Relaxed structures from a DFT study of these cases:
- bulk wurtzite AlN; stress-free
- bulk CsCl-type CoAl; stress-free
- a shorted capacitor of wurtzite AlN (0001) between CoAl(110) electrodes; 8 cation planes thick, CsCl-type CoAl strained to fit the film, abrupt single-domain model

They can include metastable forms, forms that only their symmetry keeps from distorting, and reference structures, such as a clean host or a free molecule. Many lattices were held, and may come from another functional. Learned potentials proposed many of the starting structures, and made any amorphous part.

A periodic stack of film and electrode (60 Al, 20 Co and 39 N atoms), relaxed in r2SCAN+rVV10 with its third lattice vector free:
119
Lattice="0 5.3705 0 -7.7517 2.6853 0 1.5544 -1.7275 30.5284" pbc="T T T"
Al -4.659 2.905 0.019
Al -6.177 5.586 0.059
Al -3.141 5.586 0.06
N -0.026 0.199 1.871
N -4.66 2.894 1.917
N -1.541 2.885 1.868
N -6.212 5.594 1.938
N -3.108 5.593 1.939
Al -1.552 1.109 2.497
Al -6.221 3.785 2.48
Al -3.098 3.785 2.479
Al -0.017 3.793 2.499
Al -4.66 6.485 2.521
N -1.554 1.111 4.391
N -6.216 3.789 4.383
N -3.105 3.789 4.382
N -0.015 3.796 4.392
N -4.661 6.478 4.407
Al -0.009 0.213 4.988
Al -4.66 2.901 4.978
Al -1.561 2.898 4.987
Al -6.215 5.58 4.979
Al -3.106 5.581 4.977
N -0.01 0.213 6.881
N -4.661 2.902 6.875
N -1.561 2.898 6.88
N -6.213 5.583 6.876
N -3.108 5.583 6.875
Al -1.561 1.108 7.471
Al -6.211 3.794 7.47
Al -3.111 3.795 7.469
Al -0.01 3.793 7.471
Al -4.661 6.479 7.463
N -1.56 1.109 9.366
N -6.21 3.793 9.364
N -3.11 3.795 9.362
N -0.009 3.792 9.365
N -4.66 6.48 9.361
Al -0.009 0.212 9.954
Al -4.658 2.899 9.953
Al -1.561 2.9 9.955
Al -6.21 5.583 9.954
Al -3.111 5.583 9.954
N -0.009 0.21 11.847
N -4.656 2.901 11.847
N -1.561 2.901 11.848
N -6.208 5.581 11.847
N -3.109 5.583 11.849
Al -1.558 1.111 12.433
Al -6.21 3.789 12.439
Al -3.109 3.796 12.448
Al -0.007 3.789 12.439
Al -4.658 6.482 12.433
N -4.659 1.12 14.326
N -1.555 1.119 14.326
N -6.213 3.783 14.33
N -0.001 3.783 14.331
N -3.107 3.804 14.354
Al -0.015 0.2 14.919
Al -4.663 2.909 14.948
Al -1.551 2.909 14.947
Al -6.198 5.57 14.918
Al -3.107 5.601 14.919
N -0.084 0.166 16.806
N -4.69 2.871 16.837
N -1.519 2.871 16.836
N -6.125 5.536 16.805
Al -4.52 1.036 17.355
Al -1.69 1.035 17.354
Al -6.29 3.758 17.505
Al 0.081 3.758 17.502
Al -3.103 3.385 17.736
Co -3.099 1.211 19.587
Al -5.044 2.569 19.833
Al -1.149 2.567 19.829
Al -1.148 -0.152 19.853
Co 0.782 1.21 19.902
Co -3.096 3.913 19.944
Co 0.776 3.894 19.898
Al -5.046 5.216 19.852
Al -3.097 2.537 21.833
Al 0.778 -0.13 21.874
Co -5.035 1.215 21.911
Co -1.158 1.217 21.911
Al 0.779 2.556 21.874
Co -5.025 3.898 21.936
Co -1.168 3.896 21.934
Al -3.095 5.264 21.852
Al -1.159 -0.128 23.932
Co -3.097 1.221 23.897
Co 0.779 1.215 23.919
Al -5.035 2.556 23.937
Al -1.16 2.556 23.937
Co -3.096 3.891 23.896
Co 0.778 3.899 23.919
Al -5.034 5.242 23.933
Al 0.78 -0.116 25.946
Al 0.774 2.568 25.946
Al -3.098 5.231 25.874
Co -5.049 1.215 25.965
Co -1.152 1.216 25.965
Al -3.1 2.578 25.951
Co -5.03 3.898 25.962
Co -1.168 3.898 25.964
Co -3.103 1.153 27.751
Co 0.793 1.281 27.891
Co -3.101 4.045 27.941
Co 0.754 3.967 27.894
Al -1.102 -0.132 28.061
Al -4.974 2.514 28.132
Al -1.23 2.512 28.133
Al -5.1 5.234 28.061
N -0.057 -0.652 29.866
N -6.15 4.722 29.86
N -4.668 2.087 30.038
N -1.542 2.088 30.036
N -3.104 4.748 29.979
Al 1.514 -1.521 30.487
Al 0.029 1.164 30.48
